{"formula": "BiCu7Sc6O14", "sg": "R-3", "xc": "DFT-HSE06", "calculated E_g (with SOC) [eV]": 3.29}
{"formula": "trigonal ordered Cs0.5Na0.5Tl3Sr6O8", "sg": "P3m1, #156", "xc": "DFT-HSE06", "calculated E_g (with SOC) [eV]": 2.76}
{"formula": "monoclinic Mg3Zn12GeF32", "sg": "C2, #5", "xc": "DFT-HSE06", "calculated E_g (with SOC) [eV]": 4.71}
{"formula": "triclinic Mg16Sn8Ge8AsN31", "sg": "P1, #1", "xc": "HSEsol", "calculated E_g (with SOC) [eV]": 2.44, "calculated density [g cm⁻³]": 4.92}
{"formula": "NiB32As32", "sg": "P-43m", "xc": "r2SCANh", "calculated E_g (with SOC) [eV]": 1.68, "calculated density [g cm⁻³]": 5.30, "E_hull (compound itself excluded from the hull) [meV atom⁻¹]": 61}
{"formula": "ZrTiSi4(BH4)8F16", "sg": "C222", "xc": "DFT-HSE06", "calculated E_g (with SOC) [eV]": 5.50}
{"formula": "triclinic W3PoTe12O48", "sg": "P-1, #2", "xc": "r2SCANh", "calculated E_g (with SOC) [eV]": 2.73, "E_hull (compound itself excluded from the hull) [meV atom⁻¹]": 35}
{"formula": "monoclinic Pb8Ti15TcO39N", "sg": "Pm, #6", "xc": "r2SCANh", "calculated E_g (with SOC) [eV]": 2.07, "calculated density [g cm⁻³]": 6.12, "E_hull (compound itself excluded from the hull) [meV atom⁻¹]": 44}